Q: What does PET-MAD-S 1.6 (machine-learned potential) give for ordered Al0.5In0.5S (space group R-3m, rhombohedral) (cell parameters taken from ScInS2)?
A: The isotropic shear modulus μ (Hill approximation) is 23.81 GPa, the Young's modulus (Voigt–Reuss–Hill average) is 58.96 GPa, the elastic stiffness coefficient c11 is 74.81 GPa, the elastic stiffness coefficient c12 is 25.66 GPa, the elastic stiffness coefficient c13 is 15.30 GPa and the elastic stiffness coefficient c33 is 75.90 GPa.

Q: What does DFT-PBEsol give for LiAgBa2Te2F2 (space group P-4m2, tetragonal) (cell parameters taken from LiAgPb2Te2F2)?
A: The isotropic shear modulus μ (Hill approximation) is 28.37 GPa, the Young's modulus (Voigt–Reuss–Hill average) is 75.07 GPa, the elastic stiffness coefficient c11 is 118.1 GPa, the elastic stiffness coefficient c12 is 53.33 GPa and the elastic stiffness coefficient c13 is 59.54 GPa.

Task: estimate the PET-OMat-S (machine-learned potential) result for Co5Pt2Ni (space group R3m, rhombohedral).
Answer: isotropic shear modulus μ (Hill approximation) 100.6 GPa, Young's modulus (Voigt–Reuss–Hill average) 260.0 GPa, elastic stiffness coefficient c11 386.3 GPa, elastic stiffness coefficient c12 148.0 GPa, elastic stiffness coefficient c13 112.0 GPa and elastic stiffness coefficient c33 364.8 GPa

Task: estimate the MACE-MPA-0 (machine-learned potential) result for Ba2Ir2Al7Cd (space group P2/m, monoclinic).
Answer: isotropic shear modulus μ (Hill approximation) 22.15 GPa, Young's modulus (Voigt–Reuss–Hill average) 59.02 GPa, ν_VRH 0.332, aggregate compressional wave velocity VP 3.858 km/s, transverse wave speed cT in a polycrystalline solid 1.935 km/s and Debye temperature derived from elastic moduli 229.0 K

Task: estimate the MACE-MPA-0 (machine-learned potential) result for LiBa2CuO4 (space group P4/mmm, tetragonal) (cell parameters taken from LiSr2CuO4).
Answer: isotropic shear modulus μ (Hill approximation) 61.45 GPa, Young's modulus (Voigt–Reuss–Hill average) 160.2 GPa, elastic stiffness coefficient c11 219.0 GPa, elastic stiffness coefficient c12 82.71 GPa, elastic stiffness coefficient c13 99.78 GPa and elastic stiffness coefficient c33 224.0 GPa

Q: What does PET-OMat-S (machine-learned potential) give for Sc2AuS (space group Cmcm, orthorhombic)?
A: The isotropic shear modulus μ (Hill approximation) is 34.70 GPa, the Young's modulus (Voigt–Reuss–Hill average) is 92.83 GPa, the ν_VRH is 0.338, the aggregate compressional wave velocity VP is 4.554 km/s, the transverse wave speed cT in a polycrystalline solid is 2.254 km/s and the Debye temperature derived from elastic moduli is 280.4 K.

Q: What does SevenNet-0 (machine-learned potential) give for TlNbO4 (space group P2/c, monoclinic)?
A: The isotropic shear modulus μ (Hill approximation) is 29.44 GPa, the Young's modulus (Voigt–Reuss–Hill average) is 81.67 GPa, the ν_VRH is 0.387, the aggregate compressional wave velocity VP is 4.598 km/s, the transverse wave speed cT in a polycrystalline solid is 1.973 km/s and the Debye temperature derived from elastic moduli is 280.7 K.

Task: estimate the SevenNet-0 (machine-learned potential) result for IrPt4Ni3Si4 (space group Pm, monoclinic).
Answer: isotropic shear modulus μ (Hill approximation) 14.14 GPa, Young's modulus (Voigt–Reuss–Hill average) 41.48 GPa, ν_VRH 0.466, aggregate compressional wave velocity VP 4.115 km/s, transverse wave speed cT in a polycrystalline solid 1.036 km/s and Debye temperature derived from elastic moduli 148.9 K

Task: estimate the SevenNet-l3i5 (machine-learned potential) result for Sr3Ga2Cu2O5Se2 (space group I4/mmm).
Answer: isotropic shear modulus μ (Hill approximation) 38.10 GPa, Young's modulus (Voigt–Reuss–Hill average) 99.07 GPa, elastic stiffness coefficient c11 139.1 GPa, elastic stiffness coefficient c12 91.02 GPa, elastic stiffness coefficient c13 51.24 GPa and elastic stiffness coefficient c33 103.0 GPa

Q: What does DFT-PBEsol give for Cs2UO2Br4 (space group C2/m)?
A: The isotropic shear modulus μ (Hill approximation) is 4.63 GPa, the Young's modulus (Voigt–Reuss–Hill average) is 12.39 GPa, the ν_VRH is 0.337, the aggregate compressional wave velocity VP is 1.956 km/s and the transverse wave speed cT in a polycrystalline solid is 0.971 km/s.

Task: estimate the DFT-PBEsol result for CsLaS2 (space group P6_3/mmc, hexagonal).
Answer: isotropic shear modulus μ (Hill approximation) 21.07 GPa, Young's modulus (Voigt–Reuss–Hill average) 53.76 GPa, elastic stiffness coefficient c11 71.00 GPa, elastic stiffness coefficient c12 27.34 GPa and elastic stiffness coefficient c13 24.14 GPa

Q: What does vdW-DF2 give for H5NCl2 (space group Imm2, orthorhombic)?
A: The isotropic shear modulus μ (Hill approximation) is 4.99 GPa, the Young's modulus (Voigt–Reuss–Hill average) is 13.56 GPa and the ν_VRH is 0.359.

Task: estimate the PET-MAD-S 1.6+D3(BJ) (machine-learned potential) result for chalcopyrite CuGaS2.
Answer: isotropic shear modulus μ (Hill approximation) 32.95 GPa, Young's modulus (Voigt–Reuss–Hill average) 87.23 GPa, elastic stiffness coefficient c11 108.1 GPa, elastic stiffness coefficient c12 68.95 GPa, elastic stiffness coefficient c13 70.00 GPa and elastic stiffness coefficient c33 108.1 GPa

Task: estimate the SevenNet-0 (machine-learned potential) result for TiMn2Ga (space group Fm-3m, cubic).
Answer: isotropic shear modulus μ (Hill approximation) 58.16 GPa, Young's modulus (Voigt–Reuss–Hill average) 156.5 GPa, elastic stiffness coefficient c11 239.2 GPa, elastic stiffness coefficient c12 133.8 GPa, elastic stiffness coefficient c44 62.09 GPa and ν_VRH 0.346

Task: estimate the PET-OMat-S (machine-learned potential) result for La3LuIn4 (space group P4/mmm, tetragonal).
Answer: isotropic shear modulus μ (Hill approximation) 17.13 GPa, Young's modulus (Voigt–Reuss–Hill average) 46.04 GPa, elastic stiffness coefficient c11 53.84 GPa, elastic stiffness coefficient c12 47.64 GPa, elastic stiffness coefficient c13 43.93 GPa and elastic stiffness coefficient c33 64.89 GPa

Q: What does PET-OMat-S (machine-learned potential) give for YPt4Ag (space group F-43m, cubic)?
A: The isotropic shear modulus μ (Hill approximation) is 64.78 GPa, the Young's modulus (Voigt–Reuss–Hill average) is 171.3 GPa, the elastic stiffness coefficient c11 is 231.3 GPa, the elastic stiffness coefficient c12 is 125.5 GPa, the elastic stiffness coefficient c44 is 74.17 GPa and the ν_VRH is 0.322.

Task: estimate the DFT-PBEsol result for NaBaZnSb (space group F-43m, cubic).
Answer: isotropic shear modulus μ (Hill approximation) 13.12 GPa, Young's modulus (Voigt–Reuss–Hill average) 34.03 GPa, elastic stiffness coefficient c11 45.38 GPa, elastic stiffness coefficient c12 19.13 GPa and elastic stiffness coefficient c44 13.12 GPa

Task: estimate the PET-OMat-S+D3(BJ) (machine-learned potential) result for KTlCdZrS4 (space group I222).
Answer: isotropic shear modulus μ (Hill approximation) 10.46 GPa, Young's modulus (Voigt–Reuss–Hill average) 28.01 GPa, ν_VRH 0.338, aggregate compressional wave velocity VP 2.982 km/s, transverse wave speed cT in a polycrystalline solid 1.474 km/s and Debye temperature derived from elastic moduli 168.9 K

Task: estimate the PET-OMat-S (machine-learned potential) result for IrPt4Al5 (space group P4/mmm, tetragonal).
Answer: isotropic shear modulus μ (Hill approximation) 34.37 GPa, Young's modulus (Voigt–Reuss–Hill average) 97.20 GPa, elastic stiffness coefficient c11 199.3 GPa, elastic stiffness coefficient c12 182.7 GPa, elastic stiffness coefficient c13 181.8 GPa and elastic stiffness coefficient c33 207.7 GPa

Task: estimate the MACE-MPA-0 (machine-learned potential) result for SnPb2Se3 (space group P-3m1, trigonal).
Answer: isotropic shear modulus μ (Hill approximation) 21.02 GPa, Young's modulus (Voigt–Reuss–Hill average) 54.48 GPa, elastic stiffness coefficient c11 71.82 GPa, elastic stiffness coefficient c12 26.43 GPa, elastic stiffness coefficient c13 36.01 GPa and elastic stiffness coefficient c33 60.08 GPa

Task: estimate the MACE-MPA-0 (machine-learned potential) result for LaYGeN2O2 (space group P3m1, trigonal) (remark: doubtful: the cell is unstable against strain in DFT).
Answer: isotropic shear modulus μ (Hill approximation) 16.11 GPa, Young's modulus (Voigt–Reuss–Hill average) 45.98 GPa, elastic stiffness coefficient c11 151.8 GPa, elastic stiffness coefficient c12 74.75 GPa, elastic stiffness coefficient c13 70.63 GPa and elastic stiffness coefficient c33 230.0 GPa

Task: estimate the PET-OMat-S (machine-learned potential) result for MgCuP (space group P4/nmm, tetragonal).
Answer: isotropic shear modulus μ (Hill approximation) 45.51 GPa, Young's modulus (Voigt–Reuss–Hill average) 117.3 GPa, elastic stiffness coefficient c11 177.4 GPa, elastic stiffness coefficient c12 26.76 GPa, elastic stiffness coefficient c13 66.73 GPa and elastic stiffness coefficient c33 160.0 GPa

Q: What does Stillinger-Weber (force field) give for ZnHg4S4Se (space group P1, triclinic)?
A: The isotropic shear modulus μ (Hill approximation) is 24.38 GPa, the Young's modulus (Voigt–Reuss–Hill average) is 65.31 GPa, the ν_VRH is 0.339, the aggregate compressional wave velocity VP is 3.717 km/s, the transverse wave speed cT in a polycrystalline solid is 1.833 km/s and the Debye temperature derived from elastic moduli is 210.7 K.

Q: What does PET-OMAD-S+D3(BJ) (machine-learned potential) give for Mg3Cd3Se4Te2 (space group P3m1)?
A: The isotropic shear modulus μ (Hill approximation) is 11.50 GPa, the Young's modulus (Voigt–Reuss–Hill average) is 31.92 GPa, the elastic stiffness coefficient c11 is 67.80 GPa, the elastic stiffness coefficient c12 is 40.47 GPa, the elastic stiffness coefficient c13 is 35.41 GPa and the elastic stiffness coefficient c33 is 70.78 GPa.

Q: What does PET-OMat-S (machine-learned potential) give for Ti5Pt4Au (space group P4/mmm, tetragonal)?
A: The isotropic shear modulus μ (Hill approximation) is 75.39 GPa, the Young's modulus (Voigt–Reuss–Hill average) is 197.3 GPa, the elastic stiffness coefficient c11 is 267.6 GPa, the elastic stiffness coefficient c12 is 106.6 GPa, the elastic stiffness coefficient c13 is 128.8 GPa and the elastic stiffness coefficient c33 is 289.3 GPa.

Q: What does MACE-MPA-0 (machine-learned potential) give for Sc4CoAu2Ga (space group R-3m)?
A: The isotropic shear modulus μ (Hill approximation) is 31.40 GPa, the Young's modulus (Voigt–Reuss–Hill average) is 83.83 GPa, the elastic stiffness coefficient c11 is 127.9 GPa, the elastic stiffness coefficient c12 is 71.13 GPa, the elastic stiffness coefficient c13 is 52.86 GPa and the elastic stiffness coefficient c33 is 152.8 GPa.

Q: What does MACE-MPA-0 (machine-learned potential) give for V5MnOs4 (space group P4/mmm, tetragonal)?
A: The isotropic shear modulus μ (Hill approximation) is 101.7 GPa, the Young's modulus (Voigt–Reuss–Hill average) is 270.1 GPa, the elastic stiffness coefficient c11 is 404.9 GPa, the elastic stiffness coefficient c12 is 192.9 GPa, the elastic stiffness coefficient c13 is 215.9 GPa and the elastic stiffness coefficient c33 is 312.8 GPa.

Task: estimate the PET-OMat-S (machine-learned potential) result for SrCa4Ag5 (space group P4/mmm).
Answer: isotropic shear modulus μ (Hill approximation) 13.37 GPa, Young's modulus (Voigt–Reuss–Hill average) 35.54 GPa, elastic stiffness coefficient c11 47.85 GPa, elastic stiffness coefficient c12 28.05 GPa, elastic stiffness coefficient c13 27.91 GPa and elastic stiffness coefficient c33 47.97 GPa

Q: What does SevenNet-0 (machine-learned potential) give for Mg3LuAl2N3O3 (space group C2/m)?
A: The isotropic shear modulus μ (Hill approximation) is 96.25 GPa, the Young's modulus (Voigt–Reuss–Hill average) is 240.6 GPa, the ν_VRH is 0.250, the aggregate compressional wave velocity VP is 7.357 km/s, the transverse wave speed cT in a polycrystalline solid is 4.249 km/s and the Debye temperature derived from elastic moduli is 648.2 K.

Task: estimate the MACE-MPA-0 (machine-learned potential) result for NiV2S4 (space group C2/m).
Answer: isotropic shear modulus μ (Hill approximation) 46.99 GPa, Young's modulus (Voigt–Reuss–Hill average) 118.1 GPa, ν_VRH 0.257, aggregate compressional wave velocity VP 5.575 km/s, transverse wave speed cT in a polycrystalline solid 3.190 km/s and Debye temperature derived from elastic moduli 429.4 K

Q: What does PET-OMat-S (machine-learned potential) give for PbMn2Cl6 (space group P-31m, trigonal)?
A: The isotropic shear modulus μ (Hill approximation) is 12.57 GPa, the Young's modulus (Voigt–Reuss–Hill average) is 33.61 GPa, the elastic stiffness coefficient c11 is 54.96 GPa, the elastic stiffness coefficient c12 is 28.64 GPa, the elastic stiffness coefficient c13 is 25.81 GPa and the elastic stiffness coefficient c33 is 41.79 GPa.

Task: estimate the SevenNet-0 (machine-learned potential) result for Ba4Cu2S5O (space group C2/m, monoclinic).
Answer: isotropic shear modulus μ (Hill approximation) 20.27 GPa, Young's modulus (Voigt–Reuss–Hill average) 52.20 GPa, ν_VRH 0.288, aggregate compressional wave velocity VP 3.867 km/s, transverse wave speed cT in a polycrystalline solid 2.111 km/s and Debye temperature derived from elastic moduli 236.8 K